CH2CNH(ads) on Pt(111) / rev-vdW-DF2 / shortest bond from adsorbate C to surface Pt 2.03 Å / shortest bond from adsorbate N to surface Pt 2.04 Å / longest C-H bond length within the adsorbate 1.10 Å / C-C bond length within the adsorbate 1.45 Å / C-N bond length within the adsorbate 1.33 Å / N-H bond length within the adsorbate 1.03 Å